optB86b-vdW predicts that a neutral Cu vacancy (VCu) (next to 4 Ag and 8 Cu) in AgCu3 (space group P4/mmm) (32-atom cell, Cu-rich) (remark: doubtful: it includes the strain energy of another functional's geometry) has a formation energy of 0.88 eV.

GGA-PBEsol gives WRuNiSi3 (space group R3m) an elastic constant C33 of 333.5 GPa, an elastic constant C44 of 47.71 GPa, a Poisson's ratio (Hill average) of 0.365, a longitudinal speed of sound in a polycrystal of 5.812 km/s, a transverse speed of sound in a polycrystal of 2.683 km/s and an elastic Debye temperature of 368.4 K.